AgLiPb₂S₃ in Cm, monoclinic by WC => reciprocal of the direction-averaged inverse hole effective mass 0.574 m₀
ordered Hf₀.₅Ti₀.₅PdNiAl in Pmn2₁, orthorhombic, +2% biaxial strain in the (001) plane by PET-MAD-S 1.6 (machine-learned potential) => E_strain 2.854 meV per atom, direction-averaged in-plane stress σip (positive for tension) 1.518 GPa
ordered Na₀.₅Li₀.₅ScS₂ in P3m1, trigonal, at 16 GPa by GW (G0W0@r2SCAN) => theoretical E_gap 2.5 eV
Br₂CrI in C2, monoclinic, spins alternating (001) planes by HSE06 => theoretical E_gap 2.4 eV